Simulation summary

GGA-PBEsol gives Co8PdRu (P2/c) (2/2 superlattice) a mean nearest-neighbour (NN) distance of ruthenium for a coordination number of 12 of 2.534 Å and a mean nearest-neighbour (NN) distance of palladium for a coordination number of 12 of 2.554 Å.